Calculated properties

Within PBEsol0, ZnCdAl2As2O2 [P21] is found to have a polycrystalline shear modulus in the Voigt-Reuss-Hill approximation of 30.74 GPa, a Hill-averaged Young's modulus of 82.53 GPa, an ω_max(Γ) of the simulation cell of 685.3 cm^-1, an energy relative to the composition-weighted average of ZnAlAsO and CdAlAsO in their Pca21 forms of -2.179 meV atom⁻¹, a Poisson's ratio from the Hill-averaged bulk and shear moduli of 0.342 and a polycrystalline longitudinal sound velocity of 5.054 km s⁻¹.

Within MACE-MPA-0 (machine-learned potential), ordered Zr₀.₅Ti₁.₅N [Imma] is found to have a polycrystalline shear modulus in the Voigt-Reuss-Hill approximation of 91.52 GPa, a Hill-averaged Young's modulus of 236.4 GPa, a Poisson's ratio from the Hill-averaged bulk and shear moduli of 0.292, a polycrystalline longitudinal sound velocity of 7.562 km s⁻¹, a transverse elastic wave velocity in the polycrystal of 4.102 km s⁻¹ and a Debye temperature from elastic wave velocities of 574.1 K.

Within PET-OMat-S (machine-learned potential), CN₄Nb₄Ta [P6̄m2] is found to have a polycrystalline shear modulus in the Voigt-Reuss-Hill approximation of 198.2 GPa, a Hill-averaged Young's modulus of 490.1 GPa, an elastic stiffness c11 of 558.9 GPa, an elastic stiffness c12 of 176.5 GPa, an elastic stiffness c13 of 148.3 GPa and an elastic stiffness c33 of 734.6 GPa.

B3P2Sb [Imm2] was studied in r2SCAN meta-GGA, where its polycrystalline shear modulus in the Voigt-Reuss-Hill approximation equals 137.9 GPa, its Hill-averaged Young's modulus equals 313.6 GPa, its Poisson's ratio from the Hill-averaged bulk and shear moduli equals 0.137, its Vickers hardness (empirical model) equals 20.83 GPa and its polycrystalline longitudinal sound velocity equals 8.608 km s⁻¹.

gallium aluminum oxide (GaAlO₃) [R3c] was studied in PET-OMAD-S (machine-learned potential), where its polycrystalline shear modulus in the Voigt-Reuss-Hill approximation equals 120.9 GPa, its Hill-averaged Young's modulus equals 307.3 GPa, its elastic stiffness c11 equals 414.6 GPa, its elastic stiffness c12 equals 161.9 GPa, its elastic stiffness c13 equals 120.9 GPa and its elastic stiffness c33 equals 384.9 GPa.

intermetallic GdZn₂Al₂ [I4/mmm] was studied in PET-OMat-S (machine-learned potential), where its polycrystalline shear modulus in the Voigt-Reuss-Hill approximation equals 49.54 GPa, its Hill-averaged Young's modulus equals 122.2 GPa, its elastic stiffness c11 equals 126.5 GPa, its elastic stiffness c12 equals 40.00 GPa, its elastic stiffness c13 equals 56.71 GPa and its elastic stiffness c33 equals 128.0 GPa.

AgInCl3Br [P1] was studied in DFT-LDA, where its polycrystalline shear modulus in the Voigt-Reuss-Hill approximation equals 3.44 GPa, its Hill-averaged Young's modulus equals 9.57 GPa, its Poisson's ratio from the Hill-averaged bulk and shear moduli equals 0.391, its polycrystalline longitudinal sound velocity equals 2.143 km s⁻¹ and its transverse elastic wave velocity in the polycrystal equals 0.907 km s⁻¹.

Rb2ScInI2Br4 [P-1] was studied in PET-OMAD-S (machine-learned potential), where its polycrystalline shear modulus in the Voigt-Reuss-Hill approximation equals 4.51 GPa, its Hill-averaged Young's modulus equals 12.17 GPa, its ω_max(Γ) of the simulation cell equals 235.3 cm^-1, its energy relative to the composition-weighted average of Rb₂ScInI₆ and Rb₂ScInBr₆ in their R3̄ forms equals -4.992 meV atom⁻¹, its Poisson's ratio from the Hill-averaged bulk and shear moduli equals 0.349 and its polycrystalline longitudinal sound velocity equals 2.209 km s⁻¹.